## V3Cr2 (No. 69)
DFT (PBEsol) results
volume: 12 Å³ per atom

## CuGa2AsS2 (No. 119)
DFT (PBEsol) results
remark: doubtful
lattice thermal conductivity along the c axis at 300 K: 9.556 W/(m K)

## SrAuGa2Sn (No. 44)
SevenNet-l3i5 (machine-learned potential) results
lowest optical phonon at the zone centre (negative if imaginary): 35.99 cm⁻¹

## WP2 (Cmc21), -1% biaxial strain in the (100) plane
MS2 results
density of states within about 0.2 eV of the Fermi level: 0.183 states/eV per atom